{"compound": "W(110) at a terrace loading of 3.5 F/nm²", "system": "etch step *WOF2 + *F → WOF3(g) (the W is an adatom, and takes F from the terrace), surface area of 1.13 nm² per cell", "method": "r2SCAN+rVV10", "net Bader charge on the reacting F atom at the saddle point [e]": -0.72}